Computed values

We ran ωB97X-D3(BJ) on the product-side complex of the gas-phase protolysis Sb(N(CH3)2)3 + N2H4 = Sb(N(CH3)2)2(NH2NH) + HN(CH3)2 (singlet state) and found that its Sb-N bond length (bond that breaks during the reaction) is 2.76 Å, its antimony-nitrogen bond order from Mayer analysis for the bond that the reaction breaks is 0.12, its H-N bond length (bond that breaks during the reaction) is 2.78 Å, its hydrogen-nitrogen bond order from Mayer analysis for the bond that the reaction breaks is 0.00, its d(Sb–N) for the bond formed by the reaction is 2.05 Å and its Sb-N Mayer bond order (bond formed by the reaction) is 0.97.